Within PBE, the (101) ZnMgO$_{2}$ surface (I4$_{1}$/amd) (7.7 Å thick) is found to have an electron affinity of 4.05 eV.

Experimentally, AlSb (zincblende, F-43m) has an electron affinity of 3.6 eV (300 K). the (10$\bar{1}$0) wurtzite aluminum antimonide surface (3.8 Å thick) was studied in HSE06@PBE, where its electron affinity equals 3.07 eV.

The (110) surface of SiGeO4 (I41md) (8.6 Å film) was studied in PBEsol, where its electron affinity equals 5.47 eV.

Within PBE, a (110) film of boron nitride (thickness ≈ 9 Å) is found to have an electron affinity of 4.35 eV.